| formula | space group | case | method | remark | result |
|---|---|---|---|---|---|
| SnPtTi | P63/mmc | - | GGA-PBEsol | - | DOS near EF (about ±0.2 eV) 0.840 states/eV per atom |
| NbRu7 | Fm-3m | - | WC | doubtful | DOS near EF (about ±0.2 eV) 0.949 states/eV per atom |
| ZrMn4In | F-43m | spins up-up-down-down | TASK | - | DOS near EF (about ±0.2 eV) 0.842 states/eV per atom; maximum atom-resolved spin moment 2.985 Bohr magnetons |
| PbCuLa | P63mc | +1.5% (10-10) biaxial strain, out-of-plane dimension fixed | HSE | - | DOS near EF (about ±0.2 eV) 0.144 states/eV per atom; total energy per atom referenced to zero strain 4.919 meV atom⁻¹; mean in-plane stress (negative in compression) 1.984 GPa |
| ordered AgGaS1.5Se0.5 | R3m | - | rev-vdW-DF2 | - | DOS near EF (about ±0.2 eV) 0.400 states/eV per atom |
| PbW3 | Pm-3n | - | SCAN | - | DOS near EF (about ±0.2 eV) 0.541 states/eV per atom |
| Ag2Nb | P6/mmm | - | LDA | - | DOS near EF (about ±0.2 eV) 0.307 states/eV per atom; ⟨vF⟩ 5.162 10⁵ m/s |
| Al2Pd5Lu | I4/mmm | with the lattice vectors of NpPd5Al2 | GGA-PBEsol | - | DOS near EF (about ±0.2 eV) 0.271 states/eV per atom |
| Rh5Pd3Cr | Imm2 | - | r2SCAN+rVV10 | doubtful | DOS near EF (about ±0.2 eV) 1.090 states/eV per atom; spin polarization around the Fermi energy -8.74 %; maximum atom-resolved spin moment 3.024 Bohr magnetons |
| Li2Cu2Pd | R-3m | with the lattice vectors of PdCu2Zn2 | GAM | - | DOS near EF (about ±0.2 eV) 0.275 states/eV per atom |
| PtCuNi | Imma | at 4.5 gigapascals | AM05 | - | DOS near EF (about ±0.2 eV) 1.235 states/eV per atom; spin polarization around the Fermi energy -56.53 %; maximum atom-resolved spin moment 0.453 Bohr magnetons |
| GeSeTe | Immm | at 4.5 gigapascals | HISS | - | DOS near EF (about ±0.2 eV) 0.182 states/eV per atom |
| CdSnCu2O4 | Pmm2 | - | r²SCAN | - | DOS near EF (about ±0.2 eV) 0.165 states/eV per atom; spin polarization around the Fermi energy -8.03 %; maximum atom-resolved spin moment 0.585 Bohr magnetons |
| Ga3Hf2 | P-1 | - | GGA-PBEsol | doubtful: it relaxed to a cell whose proportions differ from the given one's by over 8% | DOS near EF (about ±0.2 eV) 0.565 states/eV per atom |
| Ti3Te4 | R-3m | - | LDA | - | DOS near EF (about ±0.2 eV) 0.866 states/eV per atom |
| Au7PtHf | Imm2 | - | LDA | - | DOS near EF (about ±0.2 eV) 0.500 states/eV per atom |
| WNb | Amm2 | - | rSCAN | - | DOS near EF (about ±0.2 eV) 0.627 states/eV per atom |
| Cu2AlRh | Pmm2 | -3% (001) biaxial strain, out-of-plane dimension fixed | r²SCAN | - | DOS near EF (about ±0.2 eV) 0.365 states/eV per atom; total energy per atom referenced to zero strain 31.25 meV atom⁻¹; mean in-plane stress (negative in compression) -13.99 GPa |
| Fe6MnGe | P-6m2 | +3.6% strain along [11-20], no Poisson relaxation | GGA-PBEsol | doubtful: the cells may differ in a second way, such as a distortion that only some of them made, so their differences needn't come from the stated change | DOS near EF (about ±0.2 eV) 0.997 states/eV per atom |
| AlCu2Ca | R-3m | - | OFR2 | - | DOS near EF (about ±0.2 eV) 0.431 states/eV per atom; ⟨vF⟩ 7.430 10⁵ m/s |
| Al3Co4Ge | Pmmm | -2% [001] uniaxial strain | TASK | - | DOS near EF (about ±0.2 eV) 0.386 states/eV per atom; spin polarization around the Fermi energy 59.91 %; maximum atom-resolved spin moment 0.505 Bohr magnetons |
| SnAu4Sc | F-43m | with the lattice vectors of ScCu4Sn | revTPSS | - | DOS near EF (about ±0.2 eV) 0.598 states/eV per atom |
| Nb2TaN3 | Immm | at 6 gigapascals | GGA-PBEsol | - | DOS near EF (about ±0.2 eV) 0.432 states/eV per atom |
| 1T-VS2 | P-3m1 | at 1.5 GPa | vdW-DF-cx | - | DOS near EF (about ±0.2 eV) 0.718 states/eV per atom; ⟨vF⟩ 3.207 10⁵ m/s |
| TaMoTiC3 | P3m1 | at 16 gigapascals | GGA-PBEsol | - | DOS near EF (about ±0.2 eV) 0.368 states/eV per atom |
| MgGeBi2 | P4/mmm | with the lattice vectors of MgSnBi2 | optB88-vdW | doubtful | DOS near EF (about ±0.2 eV) 0.571 states/eV per atom; ⟨vF⟩ 8.376 10⁵ m/s |
| GaFe4Pt4 | I4/mmm | - | GGA-PBEsol | - | DOS near EF (about ±0.2 eV) 0.924 states/eV per atom; spin polarization around the Fermi energy -57.36 %; Hill-averaged shear modulus GH 72.94 GPa; Young's modulus (Voigt–Reuss–Hill average) 196.8 GPa; elastic constant C11 341.1 GPa; elastic constant C12 135.9 GPa |
| Pd6CoIn2 | C2/m | on the lattice of Pd6AuIn2 | GGA-PBEsol | - | DOS near EF (about ±0.2 eV) 0.994 states/eV per atom; spin polarization around the Fermi energy -58.62 %; maximum atom-resolved spin moment 1.927 Bohr magnetons |
| Ge2SnTe4 | C2/m | -2.4% biaxial strain parallel to (001) | r²SCAN | - | DOS near EF (about ±0.2 eV) 0.366 states/eV per atom; total energy per atom referenced to zero strain 7.705 meV atom⁻¹; mean in-plane stress (negative in compression) -1.649 GPa |
| ordered Mg0.5Zn0.5MoAs2 | P-3m1 | - | LDA | - | DOS near EF (about ±0.2 eV) 0.358 states/eV per atom |
| La4Al2O | I4/mmm | +1.2% shear strain between [110] and [001] | r²SCAN | - | DOS near EF (about ±0.2 eV) 0.689 states/eV per atom; total energy per atom referenced to zero strain 0.180 meV atom⁻¹; shearing stress 0.164 GPa |
| Pt2NbLi | P4/mmm | +2% (001) biaxial strain, out-of-plane dimension fixed | r²SCAN | - | DOS near EF (about ±0.2 eV) 0.597 states/eV per atom; ⟨vF⟩ 5.429 10⁵ m/s; mean in-plane stress (negative in compression) 6.283 GPa |